Simulation summary

Calculations on the wet chemical oxidation of the Ge-Te bond in GeTe (cluster model GeH₂(OH)-TeGeH₃) by aqueous Br₂ (1 M etchant, +3 explicit H2O, multi-step oxidation) with ωB97M-V/SMD//B3LYP-D4 (remark: this method missed its lab check) yield an electronic energy of the pre-reaction complex with respect to the separated reactants of -22.4 kJ/mol, an electronic energy of the first transition state (Te-Br bond formation) relative to the separated reactants of -41.4 kJ/mol, an electronic energy of the intermediate relative to the separated reactants (with the bond whole) of -121.4 kJ/mol and a relative electronic energy of the product complex (separated reactants set to zero) of -215.9 kJ/mol.
Calculations on w-AlN with 16.7% In on the cation sublattice, ordered as complete columns parallel to c (Al₄₀In₈N₄₈ cell at its equilibrium lattice parameters) with DFT-PBEsol yield an ε⊥^S (static, E ⊥ c) of 8.95 and a static dielectric constant along c at fixed strain of 10.53.
Calculations on MoCl₄* + H* → MoCl₃* + HCl* on Mo(110) predosed to 10.7 H per nm² (slab cell with a surface area of 1.12 nm²) with rev-vdW-DF2 (remark: this method missed its lab check on clean surfaces' barriers; it may split as it lands; the barrier may be too high, as the path starts above the reactants' lowest state; only an estimate, as no saddle converged) yield an activation energy relative to the separately adsorbed reactants of 2.64 eV.
Calculations on the etch step (*O)2SiF(OH) + HF(g) + H2O(g) → (*O)2SiF2 + H2O(g) + H2O(g) (HF replacing OH, with H2O as the proton's relay) on amorphous SiO₂ surface with an OH density of 4.1 nm⁻² (starting geometry around one Si atom: Si-F bond of 1.59 Å, Si-O bonds of 1.59, 1.61 and 1.63 Å, in a cell of 1.45 nm²) with ωB97M-V//r2SCAN+rVV10 (remark: not checked against measurements; one patch of a glass that a learned potential made; one site of one small amorphous model; the reference surface relaxed to a lower form; the surface is metastable, as it has a lower form) yield a coadsorption energy of the two molecules before reaction (negative = bound) of -1.22 eV and an overall reaction energy, separated reactants to separated products of -0.27 eV.